## LiBe (Fd-3m)
r2SCAN results
phonon-limited resistivity at 300 K along the best direction in r2SCAN: 7.86 μΩ cm
ratio of the highest to the lowest resistivity by direction in r2SCAN: 1.00
phonon-limited resistivity at 77 K by Ziman's formula in r2SCAN: 0.37 μΩ cm
rise of the phonon-limited resistivity with temperature at 300 K in r2SCAN: 0.457 % per K
Drude lifetime of the electrons at 300 K in r2SCAN: 9.0 fs
plasma energy in r2SCAN: 8.30 eV

## V5C2 (C2/c)
r2SCAN results
phonon-limited resistivity at 300 K along the best direction in r2SCAN: 47.09 μΩ cm

## Hg3InS4 (I-42m)
r2SCAN results
phonon-limited resistivity at 300 K along the best direction in r2SCAN: 78.35 μΩ cm
ratio of the highest to the lowest resistivity by direction in r2SCAN: 1.03
phonon-limited resistivity at 77 K by Ziman's formula in r2SCAN: 13.02 μΩ cm
rise of the phonon-limited resistivity with temperature at 300 K in r2SCAN: 0.362 % per K
Drude lifetime of the electrons at 300 K in r2SCAN: 7.0 fs
plasma energy in r2SCAN: 2.97 eV

## HoVB4 (Cmmm)
r2SCAN results
phonon-limited resistivity at 300 K along the best direction in r2SCAN: 23.23 μΩ cm
ratio of the highest to the lowest resistivity by direction in r2SCAN: 1.40
phonon-limited resistivity at 77 K by Ziman's formula in r2SCAN: 2.03 μΩ cm
rise of the phonon-limited resistivity with temperature at 300 K: 0.484 % per K
Drude lifetime of the electrons at 300 K in r2SCAN: 34.1 fs
plasma energy in r2SCAN: 2.25 eV

## ScNbB4 (Immm)
r2SCAN results
phonon-limited resistivity at 300 K along the best direction in r2SCAN: 7.70 μΩ cm
ratio of the highest to the lowest resistivity by direction in r2SCAN: 1.09
phonon-limited resistivity at 77 K by Ziman's formula: 0.41 μΩ cm
rise of the phonon-limited resistivity with temperature at 300 K in r2SCAN: 0.511 % per K
Drude lifetime of the electrons at 300 K in r2SCAN: 33.8 fs
plasma energy in r2SCAN: 4.24 eV

## NbW3C3N (Pmm2)
r2SCAN results
phonon-limited resistivity at 300 K along the best direction in r2SCAN: 14.96 μΩ cm
ratio of the highest to the lowest resistivity by direction in r2SCAN: 1.40
phonon-limited resistivity at 77 K by Ziman's formula in r2SCAN: 1.12 μΩ cm
rise of the phonon-limited resistivity with temperature at 300 K in r2SCAN: 0.509 % per K
Drude lifetime of the electrons at 300 K in r2SCAN: 42.7 fs
plasma energy in r2SCAN: 2.62 eV

## Ti6Be2C7 (R-3m)
r2SCAN results
phonon-limited resistivity at 300 K along the best direction in r2SCAN: 10.78 μΩ cm
ratio of the highest to the lowest resistivity by direction in r2SCAN: 1.91
phonon-limited resistivity at 77 K by Ziman's formula in r2SCAN: 0.43 μΩ cm
rise of the phonon-limited resistivity with temperature at 300 K: 0.563 % per K
Drude lifetime of the electrons at 300 K in r2SCAN: 30.6 fs
plasma energy in r2SCAN: 3.53 eV

## ReOs3B4 (P-6m2)
r2SCAN results
phonon-limited resistivity at 300 K along the best direction in r2SCAN: 7.66 μΩ cm
ratio of the highest to the lowest resistivity by direction in r2SCAN: 2.20
phonon-limited resistivity at 77 K by Ziman's formula: 0.93 μΩ cm
rise of the phonon-limited resistivity with temperature at 300 K in r2SCAN: 0.434 % per K
Drude lifetime of the electrons at 300 K in r2SCAN: 15.0 fs
plasma energy in r2SCAN: 5.90 eV